{"compound": "Ag3TaTe2Se2", "space_group": "Cmm2", "system": "H_i center", "method": "r2SCAN, against HSE06's band edges", "donor ionisation energy (EC − ED) [eV]": 1.39, "acceptor ionisation energy (EA − EV) [eV]": 0.76, "deepest defect transition level, from the nearer of the VBM and CBM [eV]": 0.76, "defect formation energy of interstitial hydrogen in the +1 charge state for EF at the top of the valence band [eV]": 1.52}
{"compound": "PdCrO4", "space_group": "Cmmm", "method": "DFT (r2SCAN)", "shear elastic modulus [GPa]": 98, "Young's modulus (Y) [GPa]": 260}
{"compound": "Zn11InTe8Se4", "space_group": "P1", "system": "spin polarization neglected", "method": "r2SCAN+rVV10", "mass per unit volume [g/cm^3]": 5.61, "cohesive energy [eV/atom]": 2.72}
{"compound": "Cs2LiGe3As", "space_group": "R3m", "method": "hybrid DFT (HSE06)", "total magnetic moment per atom [μB per atom]": 0.00}
{"compound": "Sr3CuSbTe2", "space_group": "P63/mmc", "method": "r2SCAN+rVV10", "E_f [eV/atom]": -1.51}
{"compound": "KInSe2(001) slab", "space_group": "C2/c", "system": "atoms: as cut, against: water", "method": "HSE06, as a correction to r2SCAN+rVV10", "IP (HSE06) [eV]": 5.73, "depth of the HSE06 conduction band minimum below the vacuum level [eV]": 3.20}
{"compound": "InAlO3", "space_group": "P63/mmc", "method": "hybrid DFT (HSE06)", "total magnetic moment per atom [μB per atom]": 0.00}
{"compound": "Zn4Sb2Te3", "space_group": "P-4m2", "method": "r2SCAN+rVV10", "total magnetic moment per atom [μB per atom]": 0.00}
{"compound": "SrNb2O6(010) slab", "space_group": "Pbcn", "system": "against: SiC", "method": "DFT (r2SCAN)", "ionization potential (semilocal DFT) [eV]": 7.64, "electron affinity at the semilocal level [eV]": 3.26}
{"compound": "Ti2Si3S", "space_group": "Cmcm", "method": "DFT (r2SCAN)", "total magnetic moment per atom [μB per atom]": 0.00}
{"compound": "TaNi5", "space_group": "F-43m", "method": "DFT (r2SCAN)", "mean energy for a set of vacant lattice sites [eV]": 1.68}
{"compound": "Sc2Hf2ZrSi3", "space_group": "Cmcm", "system": "(101) surface", "method": "DFT (r2SCAN)", "surface energy γ [J m⁻²]": 1.76}
{"compound": "Sr2ScO3F", "space_group": "P4/nmm", "method": "r2SCAN+U ΔSCF, scaled to measurement", "est. first 4f-to-5d transition energy of Ce(III) in absorption [eV]": 3.56}
{"compound": "Hf4N5", "space_group": "C2/m", "method": "DFT (r2SCAN)", "total magnetic moment per atom [μB per atom]": 0.00}
{"compound": "TiO2", "space_group": "C2/m", "system": "(11-1) surface, on: cation", "method": "r2SCAN+U", "energy of adsorption of H2O at a metal or metalloid ion site [eV]": -0.91, "energy of adsorption of NH3 at a metal or metalloid ion site [eV]": -1.18, "E_ads(H2O) − E_ads(NH3) on a metal or metalloid ion [eV]": 0.26}
{"compound": "Mg", "space_group": "P-6m2", "method": "a learned potential, on slabs that it relaxed and DFT didn't", "weighted surface energy ⟨γ⟩ from the Wulff construction (slabs optimised with an ML potential, not with DFT) [J m⁻²]": 0.58, "Wulff area fraction of the main facet family from slabs relaxed with a machine-learning potential but not with DFT [%]": 34, "Wulff shape flatness (MLIP-relaxed slabs, no DFT relaxation)": 1.51, "Wulff shape elongation (MLIP-relaxed slabs, no DFT relaxation)": 1, "sphericity of the equilibrium crystal shape from slabs relaxed with a machine-learning potential rather than DFT": 0.91}